Calculated properties

Compound  Symmetry  Functional  Volume [A^3/atom]
TaTi₂C₂  C2/c  PBEsol  12
Sn₁₅Zn₈SiO₄₀  Cm  r2SCANh  13